First-principles data

KCuP [No. 194] | r²SCAN | density ρ: 3.28 g cm⁻³ | energy relative to competing phases: 92 meV/atom | cohesive energy (E$_{coh}$): 3.04 eV atom⁻¹ | DOS at E$_F$: 0.65 per eV per atom
Li$_2$IrSb [No. 129] | r²SCAN | density ρ: 8.71 g cm⁻³ | cohesive energy (E$_{coh}$): 3.60 eV atom⁻¹ | DOS at E$_F$: 0.36 per eV per atom
β-MoSi$_2$ | PBE | density ρ: 6.22 g cm⁻³ | energy relative to competing phases: 27 meV/atom | cohesive energy (E$_{coh}$): 5.61 eV atom⁻¹; vs experiment: density 6.32 g/cm³ (β, CrSi2 type)
Ge [No. 193] | PBE | density ρ: 6.24 g cm⁻³ | energy relative to competing phases: 239 meV/atom | cohesive energy (E$_{coh}$): 3.49 eV atom⁻¹ | DOS at E$_F$: 0.31 per eV per atom; vs experiment: Ge (Fd-3m): density 5.33 g/cm³ (300 K); Ge (diamond structure, Fd-3m): cohesive energy 372 kJ/mol, or 3.86 eV per atom